Simulation summary

Task: estimate the DFT (PBEsol) result for Li5Cu (P4/mmm, tetragonal).
Answer: minimum optical phonon frequency ω_min at the Γ point (imaginary modes negative) 70.58 cm⁻¹

Q: What does r2SCAN meta-GGA give for Cr4Ru (I4/m, tetragonal)?
A: The minimum optical phonon frequency ω_min at the Γ point (imaginary modes negative) is 174.7 cm⁻¹.

Q: What does DFT (PBEsol) give for CaMgZn2Ga (I-4m2, tetragonal)?
A: The minimum optical phonon frequency ω_min at the Γ point (imaginary modes negative) is 97.05 cm⁻¹.

Q: What does r2SCAN meta-GGA give for CaAl2Se4 (Cccm)?
A: The minimum optical phonon frequency ω_min at the Γ point (imaginary modes negative) is 42.32 cm⁻¹.

Task: estimate the r2SCAN meta-GGA result for ordered In0.75Al0.25As0.5Sb0.5 (Pmm2, orthorhombic).
Answer: minimum optical phonon frequency ω_min at the Γ point (imaginary modes negative) 37.88 cm⁻¹

Q: What does r2SCAN meta-GGA give for ordered Sc0.2In0.6Al0.2N (R3m, rhombohedral) (+2% uniaxial strain along [1-100])?
A: The minimum optical phonon frequency ω_min at the Γ point (imaginary modes negative) is 54.58 cm⁻¹.

Q: What does r2SCAN+D3(BJ) give for InSnS3 (P-31m, trigonal)?
A: The minimum optical phonon frequency ω_min at the Γ point (imaginary modes negative) is 56.05 cm⁻¹.

Task: estimate the HSE06 hybrid DFT result for Ag2MgZnAs2 (P-4m2).
Answer: minimum optical phonon frequency ω_min at the Γ point (imaginary modes negative) 25.41 cm⁻¹

Q: What does PET-OMAD-S (machine-learned potential) give for MgZnSe2 (Pmn21) (remark: doubtful: it relaxed to a cell whose proportions differ from the given one's by over 8%)?
A: The minimum optical phonon frequency ω_min at the Γ point (imaginary modes negative) is 52.26 cm⁻¹.

Q: What does rVV10 give for H2ScBr5 (P1, triclinic)?
A: The minimum optical phonon frequency ω_min at the Γ point (imaginary modes negative) is 49.42 cm⁻¹.

Q: What does rigid-ion Morse (force field) give for Mg2GeO4 (Fd-3m) (-1.5% uniaxial strain along [001])?
A: The minimum optical phonon frequency ω_min at the Γ point (imaginary modes negative) is 193.4 cm⁻¹.

Q: What does DFT (PBEsol) give for VWIrAu (Pmmm, orthorhombic)?
A: The minimum optical phonon frequency ω_min at the Γ point (imaginary modes negative) is 61.56 cm⁻¹, the electron-phonon coupling constant λ is 0.457 and the electron mean free path λ (300 K) is 6.356 nm.

Q: What does r2SCAN meta-GGA give for AuGeTaO5 (C2/c, monoclinic)?
A: The minimum optical phonon frequency ω_min at the Γ point (imaginary modes negative) is -127.8 cm⁻¹, the mean high-frequency relative permittivity is 4.656 and the mean long-wavelength refractive index is 2.158.

Q: What does HSE06+D3 give for 1T-tin disulfide (+2.25% shear strain between [0001] and [11-20])?
A: The minimum optical phonon frequency ω_min at the Γ point (imaginary modes negative) is 205.4 cm⁻¹.

Task: estimate the rev-vdW-DF2 result for AlOCl (Pmmn).
Answer: minimum optical phonon frequency ω_min at the Γ point (imaginary modes negative) 120.1 cm⁻¹, orientation-averaged phonon thermal conductivity at 300 K 18.65 W m⁻¹ K⁻¹ and κ_l,avg (300 K, no isotope scattering) 19.17 W m⁻¹ K⁻¹

Q: What does DFT (PBEsol) give for anti-ThCr2Si2-type La2BiO2 (+0.8% biaxial strain in the (001) plane)?
A: The minimum optical phonon frequency ω_min at the Γ point (imaginary modes negative) is 60.08 cm⁻¹.